NbRu4Al3 in P4/mmm by HISS -> computed E_gap 0.00 eV
C22H12S2 in #4, +4.5% shear strain between [010] and [100] by B3PW91 (remark: doubtful: the cells may differ in a second way, such as a distortion that only some of them made, so their differences needn't come from the stated change) -> computed E_gap 2.44 eV
Ag2SiTe3 in #8, +6.75% shear strain between [100] and [010] by HSE06 -> computed E_gap 0.00 eV
C14H24Sn2 in #12 by GW (G0W0@r2SCAN) -> computed E_gap 7.45 eV